At the optB88-vdW//rev-vdW-DF2 level, an adlayer of Al(CH3) on Al-terminated γ-TiAl(110) (1.37 nm² cell) (remark: not checked against measurements; at best metastable in rev-vdW-DF2) shows an adsorbate formation energy averaged over the layer, 10.2 nm⁻², with chemical potentials set by Al(s), CH$_{4}$(g) and H$_{2}$(g) of 0.23 eV and an adsorbate formation energy averaged over the layer, 11.0 nm⁻², with chemical potentials set by Al(s), CH$_{4}$(g) and H$_{2}$(g) of 0.39 eV.

According to rev-vdW-DF2//r²SCAN+rVV10, the (0001) face of low quartz (SiO$_{2}$), initially adsorbate-free and closed by Si–O–Si linkages, with HF adsorbed to an areal density of 7.0 nm⁻² (1.44 nm² cell) (remark: a rebuilt layer, which a real surface needn't reach) has a vacuum level offset between the modified and unmodified surfaces (modified minus unmodified), referenced to the bulk-like region of the slab of -0.37 eV.

According to r²SCAN ΔSCF on r²SCAN+rVV10 geometries, a C atom (bonded to H and 2 O) of intact adsorbed HCOOH on bare amorphous InGaZnO4 (coverage 0.86 per nm²) (remark: not checked against measurements; one small patch, and a learned potential made the glass; at best metastable, as a reacted form is lower; less sure, as electrons probably drifted into a level that the hole pulls down) has a C 1s XPS peak shift on the binding-energy scale (zero at C bonded to H and 2 O in gas-phase HCOOH) of -0.70 eV and a final-state (screening) part of the C 1s shift (relative to C bonded to H and 2 O in gaseous HCOOH) of -2.23 eV.

At the DFT (r2SCAN) level, zinc blende Al0.75Sc0.25N with Mg on 12.5% of the cation sites and compensating vacancies on 4.17% of the N sites (stress-free, one quasi-random Al30Sc12Mg6N46 cell) (remark: not checked against measurements) shows an a of 4.552 angstrom.

According to HSE06-D3(BJ)//r²SCAN+rVV10, the reaction O-[C3H9Si]* + HfCp(NMe2)3 → O-Hf(C5H5)(NMe2)2* + [C3H9Si]NMe2 (HfCp(NMe2)3 = (cyclopentadienyl)tris(dimethylamido)hafnium) at a full inhibitor layer of (dimethylamino)trimethylsilane (bound by SiMe3(NMe2) + H* → SiC3H9* + C2H7N; 2.5 per nm²), less one molecule per cell, on amorphous HfO2 with 6.7 OH per nm² (1.19 nm² cell) (remark: not checked against measurements; from a constrained structure, not a true saddle; one patch of a glass that a learned potential made; the true top may be higher) has a transition-state energy relative to the separated reactants of 0.77 eV and an activation energy E$_{a}$ referenced to the adsorbed state of 2.08 eV.

At the ωB97M-V//PBE0-D3(BJ) level, the gas-phase reaction InMe2(dmp) + H2O → InMe(OH)(dmp) + CH4 (dmp: 3-dimethylaminopropyl) (remark: not checked against measurements; the barrier from the reactants' complex may be much higher) shows a single-step enthalpy barrier at 298 K from separated reactants of 65.1 kJ mol⁻¹, a one-step Gibbs free energy barrier at 298 K and 1 bar relative to the separated reactants of 110 kJ mol⁻¹, a one-step Gibbs free energy barrier at 500 K and 1 bar relative to the separated reactants of 141 kJ mol⁻¹ and a one-step Gibbs free energy barrier at 700 K and 1 bar relative to the separated reactants of 172 kJ mol⁻¹.

At the hybrid DFT (HSE06) level, defect complex of W_Ga and H near the interface of amorphous Al$_{2}$O$_{3}$ on amorphous InGa$_{3}$Zn$_{2}$O$_{8}$ (6.3 Å into the amorphous InGa3Zn2O8 from interface 1) (remark: one site in one model; includes a wider rearrangement of the stack; an unsure charge correction; not checked against measurements) shows an energy of reaction for passivation, atoms referenced to H$_{2}$ molecules, Fermi energy at midgap of a-InGa$_{3}$Zn$_{2}$O$_{8}$ (negative = exothermic) of -2.88 eV.

According to r²SCAN on r²SCAN+rVV10 geometries, the reaction Si-N + NH3 → Si-NH2 + H-N of one molecule with one Si-N bond in glassy Si$_{4}$O$_{5}$N$_{2}$ (at one 1.71 Å bond picked as typical, with the attacked Si bonded to 4 N, and the leaving N to 3 Si at angles of 113° and 129° to the bond) (remark: not checked against measurements; a learned potential made the glass; other bonds change too) has an initial-state energy (molecule next to the bond) referenced to the free gas and the bare glass of 1.14 eV.

According to RPBE ΔSCF on r²SCAN+rVV10 geometries, a C atom (in C2H5; bonded to 2 H and C, and to Rh of the surface) of the adsorbed product of the step ZnEt2 → ZnEt* + Et* on clean (111) surface of rhodium (coverage 1.01 per nm²) (remark: not checked against measurements; the product may have lower forms) has a ΔE$_{B}$(C 1s) relative to C bonded to 3 H and C in ZnEt2(g), after adding the adsorbate-free surface's work function Φ of -2.35 eV.

At the HSE06 on r²SCAN+rVV10 geometries level, a free-standing (011) slab of nonpolar orthorhombic (Pbcn) ZrO$_{2}$ with 3 cation layers (indexed on a 5.0 × 5.6 × 5.2 Å cell, bare) (remark: not checked against measurements; the Pbcn crystal isn't quite a minimum; the film left that phase as it relaxed, and what it became depends on the search) shows a surface excess energy per unit area relative to the parent crystal, averaged over both sides of 1.289 J/m², a relative energy with the bulk monoclinic (P21/c) phase set to zero of 1142.7 meV per cation and an absolute value of the vacuum-level discontinuity across the film of 0.00 eV.

At the PBE0-D3(BJ)//ωB97X-D3(BJ) level, the reactant complex of the gas-phase protolysis RhCl3 + HI → RhCl2I + HCl (singlet) (remark: not checked against measurements; a ground state's spin is unsure) shows a ΔH_298 with respect to the isolated reactants of -56.6 kJ mol⁻¹.

At the B2GP-PLYP-D3(BJ)//ωB97X-D3(BJ) level, dissociative electron ionisation of an isolated VH$_{3}$ molecule giving neutral VH$_{2}$, H⁺ and 2 outgoing electrons (remark: not checked against measurements) shows a thermochemical reaction threshold ΔE(0 K) of 15.70 eV.

At the DFT (LDA) level, wurtzite GaN co-doped with Mg (8.33% of cation sites) and Hf (8.33% of cation sites) (stress-free, one quasi-random Ga40Mg4Hf4N48 cell, lowest unconstrained path found for polarization reversal in 48 formula units) (remark: not checked against measurements) shows a transition-state energy for polarization switching, relative to the initial polar state of 102.5 meV per formula unit.

According to DFT (r2SCAN), the V_C–H complex in C1 V1 (Fm$\bar{3}$m, #225) (remark: not checked against measurements; run without spin, though r2SCAN would give the crystal moments) has a common logarithm of the vacancy content per matrix atom that puts half of the H in H–vacancy complexes at 100 °C of -25.5, a common logarithm of the vacancy content per matrix atom that puts half of the H in H–vacancy complexes at 400 °C of -14.1 and a common logarithm of the vacancy content per matrix atom that puts half of the H in H–vacancy complexes at 800 °C of -8.8.

At the rev-vdW-DF2 level, an ordered monolayer of the amine C18H39N (R-NH2 → RNH2*, R = octadecyl) on bare anatase TiO2(101) (2.58 molecules per nm², 1 per cell) (remark: this kind of calculation missed its lab check) shows a coating thickness t (highest atom of the surface before coating to highest atom of the monolayer, H ignored) of 11.7 angstrom.

According to scalar-relativistic r²SCAN, an isolated neutral Mo–Pb atom pair (lowest electronic state found, spin-unrestricted) has an expectation value of the total spin-squared operator S² at r = 1.5 Å of 2.02, an expectation value of the total spin-squared operator S² at r = 1.6 Å of 6.10, an expectation value of the total spin-squared operator S² at r = 1.8 Å of 6.14, an expectation value of the total spin-squared operator S² at r = 2 Å of 6.26, an expectation value of the total spin-squared operator S² at r = 2.2 Å of 6.52 and an expectation value of the total spin-squared operator S² at r = 2.4 Å of 6.88.

At the harmonic transition-state theory on RPBE//rev-vdW-DF2 level, surface decomposition of Ru(C$_{2}$H$_{5}$)F$_{4}$* to Ru(C$_{2}$H$_{4}$)F$_{4}$* + H* on the Al termination of RuAl(100) shows a log10 of the forward rate coefficient in s⁻¹ at 200 °C of -12.5, a log10 of the forward rate coefficient in s⁻¹ at 300 °C of -8.3, a log10 of the forward rate coefficient in s⁻¹ at 400 °C of -5.3 and a log₁₀(k_−1/s⁻¹), reverse step, per site with θ = 1 for each reacting adsorbate, T = 300 °C of -7.7.

According to DFT (r2SCAN), InGaZnO$_{4}$ (R3m) containing 3.1×10²¹ cm⁻³ of Sn_In defects (25% of In sites) (crystal with Ga and Zn in separate layers, periodic array of neutral dopants, at the undoped r2SCAN lattice, no spin-orbit coupling) (remark: the same calculation in HSE06 missed its lab check) has an optical effective mass of electrons m*$_{opt}$ of 0.658 m₀ and a bare free-carrier plasmon energy of 2.53 eV.

According to PBE0-D3(BJ)//ωB97X-D3(BJ), the reactant complex of the gas-phase reaction Si(CH3)3(OCH3) + Si(OH)3(Si(OH)3) → Si(CH3)3(Si(OH)3) + Si(OH)3(OCH3) (singlet; second reactant: a molecular model of an oxygen vacancy, which is an Si-Si bond; surface modeled: silica) (remark: not checked against measurements) has a ΔH_298 with respect to the isolated reactants of -41.2 kJ mol⁻¹.

At the ωB97M-V//ωB97X-D3(BJ) level, gaseous SiCl3(acac) (name: (acetylacetonato)trichlorosilane) shows a proportion of C 2p character in the vertically ionised molecular orbital of 45 %, a proportion of O 2p character in the vertically ionised molecular orbital of 26 %, a proportion of Cl 3p character in the vertically ionised molecular orbital of 25 % and a root-mean-square radius of the orbital emptied on vertical ionisation of 2.3 angstrom.

At the ωB97M-V//ωB97X-D3(BJ) level, the gas-phase dissociation SnMe2I⁻ → SnMe2⁻ + I (remark: not checked against measurements) shows a dissociation energy D_0 of 3.50 eV.

According to hybrid DFT (HSE06), cobalt atom replacing molybdenum in a free-standing 2H-MoS$_{2}$ monolayer (remark: such values missed their lab check) has a (0/1-) level relative to the valence band maximum of 1.38 eV, a (0/1-) level's depth below the conduction band minimum of 0.85 eV, an ε(0/-1) − E$_{vac}$ of -5.00 eV, a (1-/2-) level relative to the valence band maximum of 2.32 eV, a (1-/2-) level's depth below the conduction band minimum of -0.10 eV and an ε(-1/-2) − E$_{vac}$ of -4.06 eV.

According to harmonic transition-state theory on r²SCAN+rVV10//rev-vdW-DF2, the reaction TiCpCl2* → TiCl2* + (Cp)* on Si-terminated C49-TiSi2(021) (axes a < c < b) (remark: the same calculation in rev-vdW-DF2 missed its lab check on barriers; a much lower path may exist; DFT didn't follow the whole path) has a log₁₀(k_−1/s⁻¹), reverse step, per site with θ = 1 for each reacting adsorbate, T = 300 °C of 6.7.

According to ωB97M-V//PBE0-D3(BJ), the gas-phase reaction AlH2I → AlI + H2 (remark: not checked against measurements) has a 298 K enthalpy of reaction of 60.4 kJ mol⁻¹.